{"compound": "wurtzite AlN with Zn on 8.33% of the cation sites and Hf on 8.33% of the cation sites", "system": "(0001) film at +3% biaxial strain, one quasi-random Al40Zn4Hf4N48 cell, single domain", "method": "DFT (r2SCAN)", "remark": "not checked against measurements", "elastic stiffness constant C11 [GPa]": 316, "elastic stiffness constant C12 [GPa]": 104, "elastic stiffness constant C13 [GPa]": 110, "elastic stiffness constant C33 [GPa]": 241, "elastic stiffness constant C44 [GPa]": 119}
{"compound": "solid Zr(C4H9Se)2(C5H5)2 (C4H9Se has SMILES CC(C)(C)[Se-])", "system": "crystal of discrete molecules, P41212, 4 f.u. per primitive cell", "method": "rev-vdW-DF2", "⟨Zr–Se⟩ [angstrom]": 2.660, "⟨Zr–C⟩ [angstrom]": 2.528, "closest intermolecular C···H contact [angstrom]": 2.69, "closest intermolecular Se···H contact [angstrom]": 2.80, "smallest intermolecular C–C separation [angstrom]": 3.46}
{"compound": "pair of neutral Mo and Rh atoms in vacuum", "system": "lowest electronic state found, head-on collision, vs. center-of-mass energy", "method": "scalar-relativistic ωB97M-V", "remark": "not checked against measurements", "closest-approach distance at 1 eV [angstrom]": 1.738, "closest-approach distance at 3 eV [angstrom]": 1.660, "closest-approach distance at 10 eV [angstrom]": 1.517, "closest-approach distance at 30 eV [angstrom]": 1.343, "closest-approach distance at 100 eV [angstrom]": 1.120, "closest-approach distance at 300 eV [angstrom]": 0.907}
{"compound": "one F atom replacing one O atom in amorphous In-Ga-Zn oxide (In:Ga:Zn atomic ratio 1:3:6)", "system": "charge state +1, F⁻ ion bound to Ga (1.93 Å), Zn (2.09 Å) and Zn (2.29 Å)", "method": "DFT (r2SCAN)", "remark": "a learned potential made the glass", "ω_max of the defect (harmonic, host fixed) [cm^-1]": 392, "atoms-in-molecules (AIM) charge on that fluorine atom [e]": -0.80}
{"compound": "amorphous InGaZnO4 with a low mass density of 5.53 g cm⁻³", "system": "O atom (bonded to 1 In, 1 Ga and 2 Zn; 3.64 Å from the defect) at interstitial H (charge -1; as a hydroxyl; nearest metals Zn at 2.6 Å, In at 2.8 Å, Ga at 2.9 Å, Ga at 2.9 Å and In at 3.1 Å)", "method": "DFT (r2SCAN)", "remark": "not checked against measurements; a learned potential made the glass; it may ionize in a larger cell; metals trap two of the electrons, and in HSE06 such forms are almost never as stable as charge +1; without the cell's charged background, about 0.2 eV higher per unit of positive charge; with the core hole its sign may differ", "O 1s binding energy shift without final-state effects, relative to the O average in the defect-free film [eV]": 0.04, "O 1s BE shift (initial state only, same atom, defective minus pristine) [eV]": -0.16}
{"compound": "Σ99 (557)[1-10] symmetric tilt grain boundary in rock-salt TiN", "method": "DFT (r2SCAN)", "remark": "not checked against measurements", "W_sep [J m⁻²]": 3.78}
{"compound": "N vacancy near the SiO2/polar-GaN interfaces", "system": "1.3 Å into GaN from interface 1, Ga-face GaN (0001) / SiO2, 4-fold Ga coordination", "method": "hybrid DFT (HSE06)", "remark": "one site in one model; one charge is only metastable; the defect moves or rebonds away from this site; includes a wider rearrangement of the stack; this method missed its lab check; includes rebonding", "ΔQ = (Σ mi ΔR_i²)^½ between charge states -1 and -3 [amu^½ Å]": 24.7}
{"compound": "model SiOCH: methylated a-SiO2, 2.8 Si-CH3 nm⁻², 1.4 OH nm⁻²", "system": "reaction O-H* + Ru(EtCp)2 → O-Ru(EtCp)* + EtCpH (Ru(EtCp)2 = bis(ethylcyclopentadienyl)ruthenium) at a full inhibitor layer of (dimethylamino)dimethyl(octyl)silane (bound by SiMe2(nOct)(NMe2) + H* → SiC10H23* + C2H7N; 0.7 per nm²), surface cell area 1.45 nm²", "method": "optB88-vdW//r2SCAN+rVV10", "remark": "not checked against measurements; one patch of a glass that a learned potential made; the slab may have a lower form", "ETS relative to the separated reactants [eV]": 1.21, "activation barrier relative to the adsorbed state [eV]": 2.14, "inhibitor-induced shift in transition-state energy (inhibited minus uninhibited surface, each at its best site) [eV]": 0.40, "ΔEr for forming the adsorbed products from the non-interacting reactants [eV]": 0.38, "overall reaction energy, separated reactants to separated products [eV]": 2.22}
{"compound": "gas-phase reaction AlCl2(NHMe) → AlHCl2 + HN=CH2", "method": "transition-state theory on ωB97M(2)//PBE0-D3(BJ)", "remark": "not checked against measurements; the saddle lies below the separated products", "log10 of the HPL rate constant k∞ in s⁻¹ at 200 °C": -6.6, "log10 of the HPL rate constant k∞ in s⁻¹ at 300 °C": -3.2, "log10 of the HPL rate constant k∞ in s⁻¹ at 400 °C": -0.8}
{"compound": "scission of surface-bound Co(CO)(NO) into surface-bound Co(NO) and CO on Co(0001)", "method": "rev-vdW-DF2", "remark": "this method missed its lab check; a ligand is bound by another atom than usual", "ETS − EIS, with the adsorbed reactant as initial state [eV]": 0.34}
{"compound": "Mo(110) slab with a p(2×1) array of O adatoms in threefold-coordinated hollows (½ monolayer)", "system": "C atom (bonded to 3 H and Al; one of 2 alike) of intact adsorbed AlMe2Cl, adsorbate coverage of 0.89 per nm²", "method": "RPBE ΔSCF on r2SCAN+rVV10 geometries", "remark": "not checked against measurements; at best metastable, as a reacted form is lower", "vacuum-referenced C 1s BE shift (adsorbate-free substrate's work function added) from the vapor-phase Me2AlCl value for C with bonds to 3 H and Al [eV]": -1.54}
{"compound": "freestanding (101)-oriented tetragonal HfO2 (P42/nmc) thin film with a thickness of 5 cation layers", "system": "indexing cell: 3.6 × 3.6 × 5.2 Å, adsorbate: O (as peroxide), coverage per face: 4 O per 45 Å² cell", "method": "LDA on r2SCAN+rVV10 geometries", "remark": "not checked against measurements", "relative energy of the parent bulk polymorph, referenced to bulk monoclinic P21/c [meV per cation]": 114.6}